Q: What does GGA-PBEsol give for the (0 1 0) surface plane of FePt₃Ni₄ (space group Immm) (7.5 Å film)?
A: The magnetization M is 0.86 Bohr magnetons per atom.

Task: estimate the HSE result for the (112̄0) surface plane of GdCd₂ (space group P6/mmm) (7.4 Å film).
Answer: magnetization M 2.82 Bohr magnetons per atom

Task: estimate the r²SCAN result for the (0001) surface plane of RuIr₂Co₂ (space group R3̄m) (10.5 Å film).
Answer: magnetization M 1.28 Bohr magnetons per atom

Q: What does HSE give for the (1 1 0) surface plane of CoPtCu₂ (space group P4mm) (3.8 Å film)?
A: The magnetization M is 0.60 Bohr magnetons per atom.

Task: estimate the vdW-DF2 result for cesium plutonyl chloride (space group C2/m).
Answer: magnetization M 0.22 Bohr magnetons per atom

Q: What does MGGAC give for the (1 0 0) surface plane of Hf₄Fe (space group I4/m) (3.8 Å film)?
A: The magnetization M is 0.29 Bohr magnetons per atom.

Q: What does revTPSS give for Hf₂NbMn₃ (space group P4/mmm)?
A: The magnetization M is 0.24 Bohr magnetons per atom.

Task: estimate the r²SCAN+D3(BJ) result for TaV₃Te₈ (space group R3̄m).
Answer: magnetization M 0.38 Bohr magnetons per atom

Q: What does LDA give for the (100) surface of TiVO4 (space group Pmma) (7.6 Å film)?
A: The magnetization M is 0.14 Bohr magnetons per atom.

Q: What does HSEsol give for a (010) film of CoPt3Ni3 (about 7 Å thick (on the ordered crystal's own axes), with Pd for the outermost Pt)?
A: The magnetization M is 0.85 Bohr magnetons per atom.

Q: What does GGA-PBEsol give for Mn₂TiS₄ (space group C2/m)?
A: The magnetization M is 0.80 Bohr magnetons per atom.

Q: What does HISS give for the (0 0 1) surface plane of EuIrSn₂ (space group Cmcm) (11.2 Å film)?
A: The magnetization M is 1.77 Bohr magnetons per atom.

Task: estimate the rVV10 result for MnS₅F (space group P1).
Answer: magnetization M 0.50 Bohr magnetons per atom

Q: What does r²SCAN give for LaCeCoNiN (space group Imma)?
A: The magnetization M is 0.34 Bohr magnetons per atom.

Q: What does GGA-PBEsol give for the (1 1 0) surface plane of NbMnRuIr (space group F4̄3m) (6.5 Å film)?
A: The magnetization M is 0.95 Bohr magnetons per atom.

Q: What does GGA-PBEsol give for Heusler ErCu₂In?
A: The magnetization M is 0.67 Bohr magnetons per atom.